Ba₂TlKBr₆ [No. 146] by PET-OMat-S (machine-learned potential) → mean atomic volume 45 Å³/atom
AlGaIn₂P₄ [No. 6] by LAK → mean atomic volume 24 Å³/atom